Simulation summary

r2SCAN+rVV10 run on Ta2O5 glass, reaction Ta-O + NH3 → Ta-NH2 + H-O of one molecule with one Ta-O bond, transition state for one 2.04 Å Ta–O bond chosen for a low TS energy, attacked Ta bonded to 6 O, leaving O bonded to 2 Ta with a bond angle of 159° (remark: a learned potential made the glass; other bonds change too; the attacked bond doesn't fully break; a higher saddle may lie on the way) finished: Ta(attacked)–O(leaving) distance = 2.34 Å, r(Ta_attacked–N_molecule) = 2.26 Å, distance between the N of the molecule and the transferred H = 1.39 Å, interatomic distance between the departing O and the migrating H = 1.10 Å